crystal; theory; remark; result
one Mg atom on free-standing monolayer 1T-SnS2 with one S vacancy in the upper face; HSE06+rVV10 on r2SCAN+rVV10 geometries; "the same calculation in r2SCAN+rVV10 missed its lab check; a lower state that displaces an atom of the sheet isn't counted"; "E_ads at the most favorable site, referenced to the isolated atom, positive for binding 3.78 eV; energy relative to an adatom on the pristine sheet at its deepest site -1.62 eV"
isolated V atom on substrate-free 1H-WS2 single layer with a same-side S vacancy pair on nearest-neighbour sites of the upper face; HSE06+rVV10 on r2SCAN+rVV10 geometries; the same calculation in r2SCAN+rVV10 missed its lab check; "E_ads at the most favorable site, referenced to the isolated atom, positive for binding 3.72 eV; ETS (through-sheet penetration, free atom = 0) -0.10 eV; energy relative to an adatom on the pristine sheet at its deepest site -2.20 eV; ETS for penetration vs. adatom on the pristine sheet 1.42 eV"